First-principles data

BaSm2O4 (Pnma, #62) was studied in r²SCAN+rVV10, where its atomic volume equals 16.4 Å³/atom. LiBeB3N4 (Cm, #8) was studied in r²SCANh, where its calculated band gap equals 4.78 eV. Within DFT-r2SCAN, RbH2AsO4 (I-42d, #122) is found to have a ΔH_f of -1.46 eV atom⁻¹. SmAg2Sn2 (I4/mmm, #139) was studied in DFT-r2SCAN (remark: 4f moments left out), where its magnetic moment equals 0.00 μ_B/atom. UCI (C2/m, #12) was studied in DFT-HSE06, where its calculated band gap equals 0.17 eV. Within r²SCANh, antifluorite Na2S is found to have a calculated minimum direct energy gap of 3.65 eV, a density of 1.88 g/cm3 and a formation energy ΔE_cp relative to the most competing phases of -608 meV atom⁻¹. Experiment gives it a density of 1.856 g/cm³ (C1). NbFe3Co4 (Im-3m, #229) was studied in DFT-r2SCAN, where its density equals 8.44 g/cm3, its formation energy ΔE_cp relative to the most competing phases equals 136 meV atom⁻¹, its cohesive energy of the solid equals 4.98 eV atom⁻¹ and its N(E_F) equals 0.78 per eV per atom. Within DFT-r2SCAN, LiMgNbRu (F-43m) is found to have a ΔH_f of -0.02 eV atom⁻¹. KAg2TaS4 (I-42m, #121) was studied in r²SCAN+rVV10, where its magnetic moment equals 0.00 μ_B/atom. Within r²SCAN+rVV10, Ni8Te (I4/mmm, #139) is found to have a ΔH_f of 0.06 eV atom⁻¹. Within r²SCAN+rVV10, Bi2MnTe4 (R-3m, #166) is found to have a density of 7.30 g/cm3, a formation energy ΔE_cp relative to the most competing phases of 12 meV atom⁻¹ and a cohesive energy of the solid of 2.99 eV atom⁻¹. Within DFT-HSE06, RaThBr6 (C2/c, #15) is found to have a calculated band gap of 5.01 eV.